DFT results

[r2SCAN] In4SiGeS2Te4 (Amm2, orthorhombic) (remark: doubtful: it includes the strain energy of another functional's geometry): energy of mixing from In2GeSTe2 and In2SiSTe2 in the I4mm structure = 9.738 meV/atom